Simulation summary

| compound | space group | system | functional | remark | result |
|---|---|---|---|---|---|
| Hf2NiAl3 | R-3m | - | RPBE | +1.57 eV on another face | ΔE_C (RPBE) 1.29 eV |
| Ir$_{2}$Al$_{3}$ | I4/mmm | (110) surface | RPBE | - | ΔE_C (RPBE) 2.92 eV; RPBE adsorption energy of CH$_{3}$ 0.95 eV; RPBE adsorption energy difference ΔE_C − ΔE_CH$_{3}$ 1.97 eV |
| monoclinic gallium sesquisulfide | Cc | (010) surface | RPBE | relaxed again to a volume 10% larger than its try's | ΔE_C (RPBE) 4.20 eV |
| MnFeSn$_{4}$ | I422 | (110) surface | RPBE | - | ΔE_C (RPBE) 2.71 eV |
| B2 RuAl | Pm-3m | (110) surface | RPBE | - | ΔE_C (RPBE) 1.47 eV |
| Pd$_{5}$Se$_{4}$ | P2$_{1}$/c | (010) surface, slab: large | RPBE | - | ΔE_C (RPBE) 3.04 eV; ΔE_O (RPBE) 1.80 eV; RPBE adsorption energy of C relative to that of O 1.241 eV |
| pyrite-type osmium diselenide | - | (100) surface | RPBE | - | ΔE_C (RPBE) 3.20 eV |
| Fe$_{2}$Co$_{3}$ | I4/mmm | (110) surface | RPBE | - | ΔE_C (RPBE) 1.654 eV; RPBE adsorption energy of CH$_{3}$ 0.74 eV; RPBE adsorption energy difference ΔE_C − ΔE_CH$_{3}$ 0.92 eV |
| DyNiGe | Pnma | (101) surface | RPBE | - | ΔE_C (RPBE) 2.54 eV |
| Cu$_{3}$VTe$_{2}$Se$_{2}$ | Cmm2 | (110) surface | RPBE | relaxed again to a volume 12% larger than its try's | ΔE_C (RPBE) 4.11 eV |
| BaCuP | P6$_{3}$/mmc | (10$\bar{1}$2) surface | RPBE | - | ΔE_C (RPBE) 3.56 eV |
| KPt4Si4 | I422 | (110) surface, slab: large | RPBE | - | ΔE_C (RPBE) 4.077 eV |
| D019 Fe$_{3}$Ga | P6$_{3}$/mmc | (0001) surface, slab: large | RPBE | - | ΔE_C (RPBE) 2.09 eV; ΔE_O (RPBE) -0.28 eV; RPBE adsorption energy of C relative to that of O 2.364 eV |
| chalcopyrite copper gallium telluride | - | (110) surface | RPBE | - | ΔE_C (RPBE) 4.56 eV |
| Ba$_{2}$PtIn$_{3}$ | Cm | (20$\bar{1}$) surface | RPBE | - | ΔE_C (RPBE) 3.52 eV |
| Zr$_{2}$Zn$_{3}$Ga | R$\bar{3}$m | (0001) surface | RPBE | - | ΔE_C (RPBE) 1.95 eV |
| Ni5P4 | P63mc | (10-12) surface | RPBE | - | ΔE_C (RPBE) 2.636 eV; RPBE adsorption energy of CH$_{3}$ 0.29 eV; RPBE adsorption energy difference ΔE_C − ΔE_CH$_{3}$ 2.35 eV |
| HfFe$_{3}$ | P6$_{3}$/mmc | (10$\bar{1}$0) surface, slab: large | RPBE | - | ΔE_C (RPBE) 0.88 eV; ΔE_O (RPBE) -2.57 eV; RPBE adsorption energy of C relative to that of O 3.448 eV |
| ScCu$_{5}$Ga$_{7}$ | Imm2 | (001) surface | RPBE | - | ΔE_C (RPBE) 2.82 eV |
| GaCr$_{4}$Se$_{8}$ | F$\bar{4}$3m | (100) surface | RPBE | - | ΔE_C (RPBE) 4.30 eV |
| CoNi | R$\bar{3}$m | (0001) surface, slab: large | RPBE | - | ΔE_C (RPBE) 2.15 eV; ΔE_O (RPBE) 0.02 eV; RPBE adsorption energy of C relative to that of O 2.126 eV |
| Er$_{3}$CuGe$_{3}$ | C2/m | (20$\bar{1}$) surface | RPBE | - | ΔE_C (RPBE) 3.06 eV |
| K7Al2Sb5 | P21/m | (100) surface | RPBE | relaxed again to an a axis 6% longer than its try's | ΔE_C (RPBE) 4.33 eV |
| Ti$_{3}$SiO | Cmcm | (130) surface | RPBE | - | ΔE_C (RPBE) 1.75 eV |